First-principles data

crystal  symmetry  functional  remark  formation enthalpy [eV per atom]
ordered SnZnS1.5Se0.5  P3m1  PET-OMat-S (machine-learned potential)  -  -0.5
CdZnGa4O8  F-43m  GGA-PBE  doubtful: it includes the strain energy of another functional's geometry  -1.7
ordered ZnSn0.5Ge0.5O3  R3  DFT-LDA  doubtful: it includes the strain energy of another functional's geometry  -1.9
Ge1 Mo2 Si5 V1  Cm  MACE-MPA-0 (machine-learned potential)  -  -0.4
Ce2 S6 Zr1  P-3m1  GGA-PBEsol  -  -1.7
CoNiPBr  P3m1  revPBE  -  0.1
ordered Hf0.25Zr0.5Ti0.25N  P2/m  LAK  doubtful: it includes the strain energy of another functional's geometry  -1.8
In2CeAs2  P-3m1  GGA-PBE  -  -0.4